First-principles data

[r2SCAN] lanthanum manganese gold germanide (La₂MnAu₃Ge₄) (#115): ω_p = 3.22 eV, Fermi velocity v_F (rms) = 5.77 ×10⁵ m/s, bulk resistivity × electron mean free path = 30.5 ×10⁻¹⁶ Ω m², minimum plasma energy ħω_p = 2.28 eV, plasma frequency along the direction where it is highest = 3.60 eV, resistivity scaling figure of merit ρλ for the best axis = 24.2 ×10⁻¹⁶ Ω m²
[r2SCAN+rVV10] C₁₈H₃₂CuN₂O₈P₂ (#2): N 2p orbital occupancy per atom = 3.4, occupied N 2p band center relative to the valence band maximum = -5.08 eV, H 1s orbital occupancy per atom = 0.6, occupied H 1s band center relative to the valence band maximum = -5.31 eV, Cu 3d orbital occupancy per atom = 9.2, occupied Cu 3d band center relative to the valence band maximum = -1.87 eV
[r2SCAN] ScZrIr2Ga4 (Amm2): K_0 = 145 GPa
[r2SCAN + spin-orbit coupling] cesium rubidium potassium chloride (Cs₂Rb₃KCl₆) (#12): valence-band spin splitting = 0.00 meV, valence-band spin-splitting strength α_v = 0.00 eV Å, conduction-band spin splitting Δ_c = 0.00 meV, SOC-induced spin-splitting parameter α (conduction band) = 0.00 eV Å
[r2SCAN] lanthanum nickel antimonide (LaNiSb) (#194): 450 nm reflectance = 35 %, 550 nm reflectance = 42 %, 633 nm reflectance = 46 %, 650 nm reflectance = 47 %
[r2SCAN] Ag₄Ga₅Al intermetallic (#10): unscreened free-carrier plasma energy ħω_p = 7.74 eV, smallest eigenvalue of the unscreened plasma frequency tensor = 5.67 eV, lowest plasmon energy ħω_pl = 12.53 eV, plasmonic figure of merit −ε′/ε″ at 633 nm = 1.1, fraction of incident sunlight absorbed by an opaque specimen = 18 %, visible transmittance T_vis at a film thickness of 10 nm = 17 %
[r2SCAN] MgTiIn intermetallic (#59): average volume per atom = 20.2 Å³/atom
[r2SCAN] Ag₂Sb₂S₅ (#2): occupied S 3p band center relative to the valence band maximum = -3.44 eV